{"compound": "amorphous InGaZnO4 with a low mass density of 5.53 g cm⁻³", "system": "Zn atom (neighbours O at 1.89, 1.89 and 1.91 Å; nearest metal Ga at 2.99 Å; 2.59 Å from the defect) at an O vacancy (charge +2; the missing O was bonded to 2 In and 1 Zn; nearest metals In at 2.2 Å, In at 2.4 Å, Zn at 2.6 Å, Zn at 3.7 Å and Zn at 3.7 Å)", "method": "HSE06 ΔSCF on r2SCAN geometries", "remark": "not checked against measurements; a learned potential made the glass; without the cell's charged background, about 0.2 eV higher per unit of positive charge", "Zn 2p core-level shift (CLS) from the mean Zn binding energy in the pristine film [eV]": 0.85}